| formula | symmetry | theory | result |
|---|---|---|---|
| Cu3(CO3)2(OH)2 | P21/c | r²SCAN+U | H–O nearest-neighbor distance 0.97 Å; C–O nearest-neighbor distance 1.28 Å; Cu–O nearest-neighbor distance 1.93 Å |
| Ti5InBi2 | I4/mcm | r²SCAN | absorptive part of the interband relative permittivity at 0.5 eV 52; absorptive part of the interband relative permittivity at 0.75 eV 45; absorptive part of the interband relative permittivity at 1 eV 32; absorptive part of the interband relative permittivity at 1.25 eV 28; absorptive part of the interband relative permittivity at 1.5 eV 22; absorptive part of the interband relative permittivity at 2 eV 15 |
| Zr2Cu3Zn | P6_3/mmc | r²SCAN | cell volume per atom 15 Å³/atom |
| Rb2MgFeH6 | P-3m1 | r²SCAN shifted to the HSE06 gap | static refractive index n(0) 1.70; electronic dielectric constant 2.91; refractive index n (λ = 589 nm) 1.74; long-wavelength Δn 0.080; birefringence at 589 nm 0.094; V-number 28 |